Computed values

## PuRb₂SbTe₄ (P2/m, No. 10), 121Sb Mössbauer spectrum
r2SCAN+rVV10 results
isomer shift against InSb (Sb): -7.19 mm/s
quadrupole coupling (Sb): 1.36 mm/s
field gradient Vzz (Sb): -3.09 ×10²¹ V/m²
field gradient's asymmetry (Sb): 0.59